Computed values

Crystal; Case; Theory; Remark; Result
isolated neutral Au–Au atom pair; lowest electronic state found, relative to the separate atoms; scalar-relativistic CCSD(T); not checked against measurements; "interaction energy (0.45 Å apart) 8158.7 eV; interaction energy (0.9 Å apart) 580.9 eV; interaction energy (1 Å apart) 362.6 eV; interaction energy (1.1 Å apart) 233.0 eV; interaction energy (1.2 Å apart) 151.0 eV; interaction energy (1.3 Å apart) 98.41 eV"
CH2N/TiSi(210) adsorption system (Si-terminated surface, crystal axes chosen so that b < c < a); -; optB88-vdW//rev-vdW-DF2; the same calculation in rev-vdW-DF2 missed its lab check; formation energy (against CH4(g), NH3(g) and H2(g)) 0.57 eV